Within DFT (r2SCAN), an O atom (bonded to 1 In, 1 Ga and 1 Zn; 3.94 Å from the defect) at interstitial H (charge -1; as H on metal; nearest metals Ga at 1.6 Å, Zn at 1.7 Å, In at 3.3 Å, Ga at 3.4 Å and In at 3.4 Å) in a-InGaZnO4 at a low density of 5.24 g/cm³ (remark: not checked against measurements; a learned potential made the glass; usually not the lowest form at this charge; without the cell's charged background, about 0.2 eV higher per unit of positive charge; with the core hole its sign may differ) is found to have an initial-state oxygen 1s core-electron binding energy minus its mean value in the film without defects of -0.18 eV and an initial-state O 1s core-level shift (CLS) from the same atom's binding energy in the pristine structure of -0.06 eV.
HfI4 adsorbed on a full inhibitor layer of trimethoxy(propyl)silane (bound by Si(nPr)(OMe)3 + H* → SiC5H13O2* + CH4O; 2.5 per nm²), less one molecule per cell, on amorphous HfO2 surface with an OH density of 6.7 nm⁻² (1.19 nm² supercell, gas pressure 10 Pa) was studied in transition-state theory on optB88-vdW//r2SCAN+rVV10 (remark: not checked against measurements; one patch of a glass that a learned potential made; with estimated vibrations), where its common logarithm of the fraction of sites occupied by the intact molecule at equilibrium at 250 °C, disregarding reactions equals -0.3.
An Al atom (bonded to 8 Ti at 2.65 to 2.92 Å and 1 Hf at 3.13 Å; in the electrode's outer plane) in a stack of HfO2 (amorphous) contacted on both sides by Ti3AlC(001) was studied in DFT (r2SCAN) (remark: one small model of the interface; the stack's own moments are left out), where its ground-state Bader charge of Al equals -1.17 e.
brookite TiO2 [Pbca] was studied in rev-vdW-DF2, where its relative energy of a competing P42/mnm phase (this structure = 0) equals 0.009 eV atom⁻¹, its relative energy of a competing I41/amd phase (this structure = 0) equals 0.000 eV atom⁻¹ and its relative energy of a competing Pbcn phase (this structure = 0) equals 0.000 eV atom⁻¹.
Within r2SCAN molecular dynamics, one impact of a neutral 25 eV Ar atom on p(2×2) asymmetric-dimer model of clean Si(100) (incidence: normal, aim offset: 0.1 Å from the highest Si, impact parameters: 0.10 Å (Si, top) and 1.82 Å (Si, 1.4 Å below top), slab: 0 K, depth origin: highest host atom (negative = above)) (remark: one trajectory, not a mean) is found to have a potential energy gained by the system at time 57.2 fs of 10.61 eV, a potential energy gained by the system at time 98.5 fs of 16.20 eV, a potential energy gained by the system at time 182.1 fs of 16.48 eV, a potential energy gained by the system at time 260.1 fs of 14.95 eV, a potential energy gained by the system at time 323.1 fs of 13.65 eV and a potential energy gained by the system at time 383.1 fs of 11.32 eV.
Within DFT (r2SCAN), polar orthorhombic (Pca21) ZrO2 with Ba on 3.12% of the cation sites and compensating vacancies on 1.56% of the O sites ((111) film at +1% biaxial strain, one quasi-random Zr31BaO63 cell, uniform polarization reversal with the polar and spacer layers swapping roles) (remark: the same calculation in r2SCAN+rVV10 missed its lab check; real films switch at far lower fields) is found to have a forward intrinsic coercive field (maximum-slope estimate from the switching path) of 8.4 MV/cm and a homogeneous-switching coercive field from the path's steepest slope, backward of 7.4 MV/cm.
PH3 adsorbed on methylated amorphous SiO2 (a model of SiOCH), with 2.8 Si-CH3 and 1.4 OH per nm² (1.45 nm² cell) was studied in transition-state theory on rev-vdW-DF2//r2SCAN+rVV10 (remark: not checked against measurements; one patch of a glass that a learned potential made; the slab may have a lower form), where its Arrhenius activation energy of molecular desorption at 250 °C equals 0.29 eV, its log10 of the rate constant for non-dissociative desorption in s⁻¹ at 150 °C equals 10.9, its log10 of the rate constant for non-dissociative desorption in s⁻¹ at 250 °C equals 11.6, its log10 of the rate constant for non-dissociative desorption in s⁻¹ at 350 °C equals 12.1 and its log10 of the rate constant for non-dissociative desorption in s⁻¹ at 450 °C equals 12.4.
B on the Zn site in zinc-blende ZnSe [F-43m] (N_defect = 1e20 cm^-3, charge state +1, free-carrier scattering omitted) was studied in HSE06 (partly with r2SCAN force constants) + T-matrix and Boltzmann transport (remark: the same calculation in r2SCAN missed its lab check on dopants that give free carriers; the defect's scattering is probably a little low), where its avg. phonon-defect scattering rate (ΔIFC only, f = 0.5 THz) equals 0.023 ns⁻¹, its avg. phonon-defect scattering rate (ΔIFC only, f = 1 THz) equals 0.60 ns⁻¹, its avg. phonon-defect scattering rate (ΔIFC only, f = 1.5 THz) equals 6.8 ns⁻¹, its avg. phonon-defect scattering rate (ΔIFC only, f = 2 THz) equals 31 ns⁻¹ and its avg. phonon-defect scattering rate (ΔIFC only, f = 3 THz) equals 70 ns⁻¹.
NO adsorbed on Mo(110) (supercell area of 1.12 nm²) was studied in rev-vdW-DF2, where its average binding energy per adsorbate at 14.3 per nm², with negative meaning bound equals -2.64 eV and its average binding energy per adsorbate at 17.8 per nm², with negative meaning bound equals -2.14 eV.
Within transition-state theory on optB88-vdW//r2SCAN+rVV10, the reaction C4H11O3Si* + H* → C4H10 + H2O3Si* at a full inhibitor layer of butyltrihydroxysilane (bound by Si(nBu)(OH)3 + OH* → SiC4H11O3* + H2O; 3.6 per nm²) on amorphous Al2O3 surface with an OH density of 7.2 nm⁻² (surface cell area 1.11 nm²) (remark: r2SCAN+rVV10 missed its lab check on layers' densities and losses; a higher saddle may lie on the way; one patch of a glass that a learned potential made; the slab has a lower form) is found to have a forward Arrhenius activation energy at 250 °C of 1.85 eV, a decadic logarithm of the rate constant for the forward step in s⁻¹ at 250 °C of -5.2 and a common logarithm of the rate coefficient for the reverse process (per second) at 250 °C of -11.1.
Within rev-vdW-DF2//r2SCAN+rVV10, the reaction N-H* + N-SiCl3* → (N)2SiCl2* + HCl (later ligand exchange; following N-H* + SiCl4 → N-SiCl3* + HCl; the grafted Si is bonded to one NH of the surface) on β-Si3N4(0001) terminated with 6.0 NH2 and 6.0 NH groups per nm² (1.50 nm² supercell) (remark: not checked against measurements) is found to have a reaction energy to the separated products of 1.22 eV, an energy of reaction to the adsorbed products (desorption not included) of 0.36 eV and a desorption energy of the gaseous product of 0.86 eV.
hexagonal Li2Ca (DFT-r2SCAN optimised crystal structure) was studied in DFT (PBEsol), where its vF (Fermi-surface average) equals 5.98 ×10⁵ m/s.